First-principles data

With PBE0-D3(BJ)/SMD//B3LYP-D4, we obtain for the aqueous cleavage of the Si-O bond of Si(OSiH3)2(NH2)-OSiH3 (a cluster model of silicon oxynitride) by F⁻ (3 further explicit waters, etchant at 1 mol/L, associative path) (remark: this method missed its lab check; the change with temperature is unreliable) a log10(k_Eyring/s⁻¹) per bond at 80 °C with 1 mol/L etchant of -0.2.

Calculations on one CO2 molecule in hydrogenated amorphous carbon (a-C:H) with 36% H (modelled as C96H54) (at one cell's lowest site, centred 2.69 Å from the nearest atom of the undisturbed glass, closest contact O to H 2.46 Å, at rest) with r2SCAN+rVV10 (remark: the glass is a bond-switching model; for the intact gas, which may also react with the glass) yield a largest harmonic wavenumber of the guest species with the host immobilized of 2390 cm⁻¹, a 2nd highest harmonic eigenfrequency of the guest with the glass immobilised of 1350 cm⁻¹, a harmonic wavenumber ν̃ of the 3rd highest guest mode in a rigid glass matrix of 630 cm⁻¹, an ω_harm of the guest (4th highest mode, fixed host) of 610 cm⁻¹, an ω_harm of the guest (5th highest mode, fixed host) of 130 cm⁻¹ and an ω_harm of the guest (6th highest mode, fixed host) of 100 cm⁻¹.